Computed values

AlB2-type calcium disilicide | revPBE (remark: doubtful) | average band velocity magnitude at E_F 6.647 10⁵ m/s